DFT results

Sn1 V6 Zn1 (Pmm2, no. 25)
functional: r2SCAN
ρ: 6.88 g/cm3
decomposition energy (negative if stable): 130 meV/atom
E_coh: 4.06 eV per atom
total DOS at the Fermi energy: 0.84 per eV per atom

WC-type tantalum arsenide
functional: r2SCAN+rVV10
ρ: 12.35 g/cm3
E_coh: 6.36 eV per atom
total DOS at the Fermi energy: 0.137 per eV per atom

Ba3 Ir1 O5 (Pnnm, no. 58)
functional: r2SCAN+rVV10
ρ: 7.68 g/cm3
decomposition energy (negative if stable): -4 meV/atom
E_coh: 5.53 eV per atom
total DOS at the Fermi energy: 0.21 per eV per atom

C1 Cu3 La1 O5 (Pcca, no. 54)
functional: r2SCAN+rVV10
ρ: 5.25 g/cm3
decomposition energy (negative if stable): 89 meV/atom
E_coh: 5.49 eV per atom

Sc2TiMn (Fm-3m)
functional: r2SCAN
ρ: 3.93 g/cm3
E_coh: 3.99 eV per atom
total DOS at the Fermi energy: 1.643 per eV per atom

Fe1 Mn2 Rh1 Si1 (P21, no. 4)
functional: r2SCAN
ρ: 7.33 g/cm3
decomposition energy (negative if stable): 79 meV/atom
E_coh: 4.62 eV per atom
total DOS at the Fermi energy: 0.38 per eV per atom

Co1 Fe1 Si1 Ti2 (Cm, no. 8)
functional: r2SCAN
ρ: 6.10 g/cm3
E_coh: 5.19 eV per atom

cobalt dioxide (Pa-3, no. 205)
functional: r2SCAN+U
ρ: 5.32 g/cm3
decomposition energy (negative if stable): 198 meV/atom

Fe2 Nb1 Sb1 (Pmn21, no. 31), spin-unpolarized
functional: r2SCAN+rVV10
ρ: 9.34 g/cm3
E_coh: 4.48 eV per atom
total DOS at the Fermi energy: 0.468 per eV per atom

B3 Pd1 (P-3, no. 147)
functional: r2SCAN
ρ: 6.22 g/cm3
decomposition energy (negative if stable): 94 meV/atom
E_coh: 5.68 eV per atom
total DOS at the Fermi energy: 0.11 per eV per atom

TiNb2Fe6Sn3 (Immm)
functional: r2SCAN
ρ: 8.67 g/cm3
decomposition energy (negative if stable): 59 meV/atom
E_coh: 4.67 eV per atom
total DOS at the Fermi energy: 0.51 per eV per atom

Sb2 Sn1 Sr1 (P212121, no. 19)
functional: r2SCAN+rVV10
ρ: 5.53 g/cm3
decomposition energy (negative if stable): 62 meV/atom
E_coh: 3.31 eV per atom

Pt3InAs5 (Iba2)
functional: r2SCAN+rVV10
ρ: 10.74 g/cm3
decomposition energy (negative if stable): 49 meV/atom
E_coh: 4.58 eV per atom
total DOS at the Fermi energy: 0.12 per eV per atom

B1 Ni1 Te3 (R-3, no. 148)
functional: r2SCAN+rVV10
ρ: 6.93 g/cm3
decomposition energy (negative if stable): 68 meV/atom
E_coh: 3.82 eV per atom
total DOS at the Fermi energy: 0.28 per eV per atom

MgSi5 (P21/m)
functional: r2SCAN
ρ: 2.29 g/cm3
decomposition energy (negative if stable): 68 meV/atom
E_coh: 4.16 eV per atom
total DOS at the Fermi energy: 0.07 per eV per atom

Ag1 Co2 O4 (C2/m, no. 12)
functional: r2SCAN+U
ρ: 6.44 g/cm3
decomposition energy (negative if stable): 191 meV/atom